With DFT-r2SCAN, we obtain for cubic Rh2CuSb [Fm-3m] (remark: elastically unstable) a C11 of 154 GPa.
With r2SCAN+rVV10, we obtain for monoclinic La6IrSe5 [C2/m] a C55 of 44.5 GPa, a C66 of 32.8 GPa, a C15 of -12.9 GPa, a C25 of 12.6 GPa and a C35 of 0.3 GPa.
With DFT-r2SCAN, we obtain for orthorhombic Fe5Al [Cmmm] (remark: elastically unstable) a C13 of 118 GPa.
With r2SCAN+rVV10, we obtain for monoclinic BiMgAuTe3 [P21/m] a C46 of 4.9 GPa.